| Crystal | Symmetry | Case | Theory | Remark | Result |
|---|---|---|---|---|---|
| rhombohedral Na<sub>2</sub>HfI<sub>6</sub> | R-3 | - | r2SCAN+D3(BJ) | - | calculated smallest direct gap 2.542 eV |
| monoclinic Mg<sub>2</sub>Zn<sub>4</sub>S<sub>5</sub>Se | Cm | substitutional In impurity at the Zn site (InZn) (site 2 of 4), on 1 of 12 sublattice sites | r2SCAN+D3(BJ)-ATM | doubtful: the moment doesn't fit the electron count, so bands are partly filled on this k-mesh | net spin moment of the cell 0.750 μB; largest spin moment on one atom 0.190 μB |
| hexagonal MnMoP<sub>2</sub> | P6<sub>3</sub>/mmc | neutral Mo vacancy defect (VMo), periodic cell with 32 atoms | HSE12s | - | density of states within about 0.4 eV of the Fermi level 0.389 states/eV per atom; spin polarisation near the Fermi level -32.10 %; net spin moment of the cell 24.98 μB; largest spin moment on one atom 3.517 μB |
| tetragonal titanium trialuminide | I4/mmm | substitutional Au impurity at the Al site (AuAl) (site 5 of 5), 2.08% Au doping | optB88-vdW | - | density of states within about 0.4 eV of the Fermi level 0.416 states/eV per atom |
| monoclinic BaAg<sub>2</sub>TiF<sub>8</sub> | P2/m | substitutional Ga impurity at the Ti site (GaTi), on 1 of 4 sublattice sites | DD-r2SCANH | - | calculated widest gap near the Fermi level 4.312 eV; net spin moment of the cell 1 μB; largest spin moment on one atom 0.143 μB |
| orthorhombic Ca<sub>2</sub>MgAsSb | Cmc2<sub>1</sub> | (100) surface plane, 8.8 Å slab | PBEsol | - | ionization potential 3.80 eV |
| tetragonal SrRhGa<sub>3</sub> | I4mm | (100) surface plane, 6.5 Å slab | r2SCAN | - | work function 3.62 eV |
| orthorhombic NbFeP | Pnma | - | PBEsol | - | density of states within about 0.4 eV of the Fermi level 0.500 states/eV per atom; shear modulus (Hill average) 151.6 GPa; Young's modulus (Hill average) 383.3 GPa; Poisson's ratio (Hill average) 0.265; longitudinal speed of sound in a polycrystal 7.686 km/s; transverse speed of sound in a polycrystal 4.348 km/s |
| Co4PdPt5Ni2 | P1 | - | PBEsol | - | mean distance from Pt to its 12 nearest neighbours 2.664 Å |
| trigonal SrBi<sub>2</sub>O<sub>6</sub> | P-31m | - | TASK | - | median energy of the optical transitions 8.118 eV |
| rhombohedral Ca<sub>4</sub>MgTe<sub>5</sub> | R-3m | (11-20) surface plane, 4.4 Å slab | HSE06 | - | surface energy 0.46 J/m² |
| tetragonal BaGa<sub>3</sub>Al | I4mm | (100) surface plane, 9.1 Å slab | WC | doubtful: it includes the strain energy of another functional's geometry | surface energy 0.81 J/m² |
| orthorhombic TaTi<sub>3</sub>C<sub>4</sub> | Cmmm | neutral C interstitial (C<sub>i</sub>), periodic cell with 32 atoms | rMS-RPBEl | - | density of states within about 0.4 eV of the Fermi level 0.238 states/eV per atom |
| tetragonal TiW<sub>4</sub> | I4/m | (110) surface plane, 10.0 Å slab | r2SCAN+rVV10 | - | density of states within about 0.2 eV of the Fermi level 0.849 states/eV per atom |
| tetragonal La<sub>3</sub>ScPd<sub>12</sub> | P4/mmm | neutral La interstitial (La<sub>i</sub>), periodic cell with 32 atoms | MGGAC | - | density of states within about 0.4 eV of the Fermi level 0.286 states/eV per atom |
| rhombohedral Y<sub>3</sub>Se<sub>2</sub> | R-3m | (11-20) surface plane, 5.8 Å slab | r2SCAN | - | surface energy 1.02 J/m² |
| tetragonal Pt<sub>3</sub>Se<sub>4</sub> | I4<sub>1</sub>/amd | substitutional Sb impurity at the Pt site (SbPt) (6-fold site), on 1 of 12 sublattice sites | TM | doubtful: it includes the strain energy of another functional's geometry | substitution energy 0.83 eV |
| trigonal BaCo<sub>2</sub>F<sub>6</sub> | P-31m | (11-20) surface plane, 5.3 Å slab | HISS | - | largest spin moment on one atom 2.668 μB |
| monoclinic Mg<sub>2</sub>Ge<sub>2</sub>PAs<sub>3</sub> | C2 | - | PET-OMat-S (machine-learned potential) | - | volume 24.8 Å³ per atom |
| tetragonal CaMg<sub>5</sub>Y<sub>4</sub> | P4/mmm | (110) surface plane, 10.7 Å slab | r2SCAN | - | work function 3.53 eV |
| rhombohedral LaTlSeTe | R3m | (11-20) surface plane, 4.5 Å slab | HSE12s+SOC | - | calculated band gap 2.59 eV |
| cubic monocalcium silicate perovskite | - | substitutional Fe impurity at the Ca site (FeCa), on 1 of 8 sublattice sites | HSE06 | doubtful: the cell's symmetry or starting geometry may have kept it from a lower structure | calculated widest gap near the Fermi level 3.890 eV; calculated gap between filled and empty levels 3.890 eV |
| Mg7In2 | P-31m | (11-20) surface, 11.0 Å film | PBEsol+D3(BJ) | - | work function 3.66 eV |
| orthorhombic BiGaO<sub>3</sub> | Pnma | - | r2SCAN+D3(BJ) | - | hole mass (harmonic mean over directions) 1.227 m_e |